| formula | space group | system | functional | result | experiment |
|---|---|---|---|---|---|
| Ca2Pd2Sb | Fdd2 | (010) surface | r²SCAN | γ$_{surf}$ 0.80 J m-2 | - |
| triclinic NbS$_3$ | - | - | vdW-DF3-opt2 | computed direct gap E$_g$^dir 0.47 eV | NbS3 (type II, P21/m): band gap = 0.38 eV (Peierls (CDW) gap 2Δ, below the Peierls transition, resistivity) |